DFT results

crystal; symmetry; system; functional; energy of formation [eV]
NaNd(SO4)2; P-1; neutral S vacancy, site 2i at 0.13 0.32 0.79, S-rich; r2SCAN; 9.04